MnSnCl4 (Pmn21) by r2SCAN+U+rVV10 -> abs(m_spin) on Mn (SOC) 4.37 μ_B
FeNbTe3 (P21/m) by r2SCAN+rVV10 -> abs(m_spin) on Fe (SOC) 2.85 μ_B, abs(m_spin) on Nb (SOC) 0.47 μ_B
K5NpF9 (Cmc21) by r2SCAN+U -> abs(m_spin) on Np (SOC) 2.48 μ_B, net spin magnetic moment including spin–orbit interaction 2.87 μB per formula unit
LuUO4 (R-3m) by r2SCAN+U -> abs(m_spin) on U (SOC) 0.78 μ_B
CrPdPt4 (Pmmm) by DFT (r2SCAN) -> abs(m_spin) on Cr (SOC) 3.00 μ_B
Zn2MnNpO6 (R-3) by r2SCAN+U -> abs(m_spin) on Mn (SOC) 4.10 μ_B, abs(m_spin) on Np (SOC) 1.24 μ_B, net spin magnetic moment including spin–orbit interaction 5.93 μB per formula unit
Li3AgU2Te6 (C2/m) by r2SCAN+rVV10 -> abs(m_spin) on U (SOC) 2.08 μ_B
RbAg2ReCl8 (P-1) by r2SCAN+rVV10 -> abs(m_spin) on Re (SOC) 1.57 μ_B, net spin magnetic moment including spin–orbit interaction 1.95 μB per formula unit